First-principles data

the CCCHCO* fragmentation step giving CHCC* + CO* on an Ru(10-11) slab was studied in rev-vdW-DF2 (remark: this method missed its lab check), where its activation barrier from the adsorbed reactant equals 0.53 eV.

the surface reaction Al(CH3)F_ads → Al(CH3)_ads + F_ads on single-crystal Mo(111) was studied in rev-vdW-DF2 (remark: this method missed its lab check), where its activation barrier from the adsorbed reactant equals 0.58 eV.